- CoFeBrCl4 (C2/m): r2SCAN+U+rVV10 shifted to the HSE06 gap n_b(589 nm) 1.96, refractive index for 589 nm light polarised at an angle of 4° to the a-axis 1.99, RI at 589 nm (close to the ab-plane normal) 2.15